We ran r2SCAN+rVV10 on the band of the O-H stretch of weakly hydrogen-bonded OH bonded to Si (2 modes per cell) at the reacting site before the step O-HfCl3* + N2H4 → O-HfCl2(NHNH2)* + HCl (earlier: HfCl4 binds at O-H and loses Cl as HCl) on α-cristobalite SiO₂(101) surface with 4.9 single silanol groups per nm² (1.6 nm² cell) (remark: not checked against measurements) and found that its infrared intensity (per cell, field normal to the surface) is 82 km/mol.

We ran DFT (PBEsol) on the band of the Si-N stretch of NH2 bonded to Si (mixed with the motion of the slab's own bonds; rock of NH2 bonded to Si; 7 modes per cell) at the reacting site after the step N-MoF5* + N2H4 → N-MoF4(NHNH2)* + HF (earlier: MoF6 binds at N-H and loses F as HF; one surface proton had also moved) on β-Si₃N₄(0001) with surface densities of 6.0 nm⁻² for NH₂ and 6.0 nm⁻² for NH (1.5 nm² cell) (remark: not checked against measurements; the product may have lower forms) and found that its infrared intensity (per cell, field normal to the surface) is 110 km/mol.